At the r2SCAN+rVV10 level, a 4-layer WS2 slab with an AbA-CaC-AcA-CbC stacking sequence (sites labeled bottom to top, uppercase for anions and lowercase for cations) (remark: not checked against measurements) shows a valence band maximum relative to the vacuum above (at Γ) of -5.396 eV, a share of the valence band maximum on layer 1 from the bottom of 12 %, a share of the valence band maximum on layer 2 from the bottom of 38 %, a share of the valence band maximum on layer 3 from the bottom of 38 %, a share of the valence band maximum on layer 4 from the bottom of 12 % and a conduction band minimum relative to the vacuum above (at 0.53 of the way from Γ to K) of -4.102 eV. At the optB86b-vdW level, a 4-layer stack of WSe2 in AbA BcB CbC BaB stacking (sites lettered from the bottom, anions in capitals) (remark: not checked against measurements) shows a valence band maximum relative to the vacuum above of -5.118 eV and a conduction band minimum relative to the vacuum above of -4.009 eV. According to DFT-LDA, a stack of MoSe2, WSe2 and MoSe2 (bottom to top) in AbA BcB AbA stacking (sites lettered from the bottom, anions in capitals, strained to a common lattice) (remark: not checked against measurements) has a valence band maximum relative to the vacuum above of -5.132 eV and a conduction band minimum relative to the vacuum above of -4.167 eV. According to rev-vdW-DF2, Bernal-stacked bilayer BN in the parallel Ab Bc configuration (biaxially strained by +1%, stacking written from the bottom layer up, anion sites capitalized) (remark: not checked against measurements) has a valence band maximum relative to the vacuum above of -5.934 eV and a conduction band minimum relative to the vacuum above of -1.541 eV.